The point defect C<sub>O</sub> (site 1 of 2) in Rh2O3(II)-type Fe<sub>2</sub>O<sub>3</sub> (1 out of 24) was studied in HISS, where its largest spin moment on one atom equals 4.212 μB.

The point defect Bi<sub>Se</sub> in tetragonal Ag<sub>2</sub>InBSe<sub>4</sub> in I-4, #82 (1 out of 16) was studied in r²SCAN+D3(BJ)-ATM (remark: doubtful: differences from other cells or methods may come from unequal k-meshes, smearings or other settings), where its largest spin moment on one atom equals 0.161 μB.

Within r²SCAN+rVV10, the point defect Ge<sub>B</sub> in tetragonal RbBC<sub>4</sub>N<sub>4</sub> in I4<sub>1</sub>/a, #88 (1 out of 4) (remark: doubtful: the cell's symmetry or starting geometry may have kept it from a lower structure) is found to have a largest spin moment on one atom of 0.073 μB.

Within optPBE-vdW, the (110) surface of TiMnCoGe in F-43m (4.1 Å film) (remark: doubtful) is found to have a largest spin moment on one atom of 2.075 μB.